Calculated properties

Q: What does RPBE//r2SCAN+rVV10 give for the reaction Hf(CH3)* + 3 F* → Hf vacancy + HfF3(CH3)(g) at a top Hf atom (originally bonded to 6 F) on (1̄11) HfF₄ surface (1.78 nm² supercell) (remark: not checked against measurements)?
A: The etch product desorption energy is 0.97 eV.

Q: What does HSE06 give for aluminum-site silicon next to a hydrogen interstitial (Si_Al–Hᵢ) in α-Al₂O₃ (R3̄c) (total spin moment of 1 μB in the -1 charge state and 0 μB in the -2 charge state, with a metastable structure in the -1 charge state) (remark: it has rearranged away from the named sites)?
A: The ΔQ (-1/-2) is 2.13 amu^½ Å and the maximum atomic displacement between charge states -1 and -2 is 0.28 angstrom.

Q: What does BEEF-vdW on rev-vdW-DF2 geometries give for an ordered monolayer of the alcohol C8H18O (R-OH → RO* + ½ H2, R = octyl) on pristine Ni(111) (grafting density 5.5 molecules/nm², 2 per simulation cell) (remark: not checked against measurements; uncertain by about 0.2 μB)?
A: The spin moment change Δms of the FM slab on coating is 0.1 μB per molecule.

Task: estimate the transition-state theory with Eckart tunneling on PW6B95-D3(BJ)//ωB97X-D3(BJ) result for the gas-phase ligand-exchange reaction SnHCl₃ + BH₃ → SnH₂Cl₂ + BH₂Cl (remark: not checked against measurements; overstated, as the saddle lies below the reactants).
Answer: common logarithm of the high-pressure limiting rate coefficient in cm³ molecule⁻¹ s⁻¹ at 100 °C -12.7, common logarithm of the high-pressure limiting rate coefficient in cm³ molecule⁻¹ s⁻¹ at 200 °C -12.8, common logarithm of the high-pressure limiting rate coefficient in cm³ molecule⁻¹ s⁻¹ at 300 °C -12.8 and common logarithm of the high-pressure limiting rate coefficient in cm³ molecule⁻¹ s⁻¹ at 400 °C -12.8

Q: What does HSE06 on r2SCAN geometries give for GeTe (R3m) (polar rhombohedral structure, shear on the (101̄1) plane along [1̄21̄0], other stress components relaxed) (remark: the same calculation in r2SCAN missed its lab check; a rough estimate, from a coarse k-mesh; the functionals may not fail in the same way)?
A: The τ_ideal (est. at r2SCAN γ_peak) is 2.49 GPa.

Q: What does rev-vdW-DF2 give for H₂O adsorbed on the Rh(211) surface with 1.7 preadsorbed acetylacetonate ligands per nm² (1.78 nm² cell, acac: acetylacetonate) (remark: this method missed its lab check on clean surfaces; the clean surface's cell may differ in width)?
A: The change in E_ads with respect to the pristine surface (positive = less strongly bound) is -0.23 eV.

Q: What does rev-vdW-DF2 give for the band of the rock of CH3 bonded to Si (the 3rd highest in wavenumber of 3 such; 4 modes per cell) on amorphous SiO₂ surface carrying 2.1 × 10¹⁴ OSi(CH3)3/cm² and 2.1 × 10¹⁴ OH/cm² (1.5 nm² surface cell) (remark: not checked against measurements; one small patch, and a learned potential made the glass)?
A: The IR band intensity per simulation cell (electric field along the surface normal) is 0.1 km/mol.

Q: What does rev-vdW-DF2 give for CHC(CF₃)O* + O* → CC(CF₃)O* + OH* on Ir(100) (remark: not checked against measurements)?
A: The reaction energy at infinite separation of the adsorbed species is 0.22 eV.